Simulation summary

HSE06 gives an interstitial Cu atom in magnesium oxide (net charge: +2, unpaired electrons: 1) (remark: its small supercell probably lowers the symmetry; rough, as an atom is too loosely held to be harmonic) a radial force constant kr between Cu and each of its 2 nearest O neighbours of 17.8 eV/Å², a spring constant for stretching between copper and the 3rd closest oxygen atom of 4.9 eV/Å², a bond-stretching force constant k between Cu and its 4th closest O atom of 4.1 eV/Å², a k_stretch(Cu–Mg) for the nearest Mg of 9.8 eV/Å², a radial Cu–Mg force constant kr (2nd closest neighbouring Mg atom) of 9.1 eV/Å² and a Cu–Mg stretching force constant for the 3rd to 4th nearest Mg atoms of 7.2 eV/Å².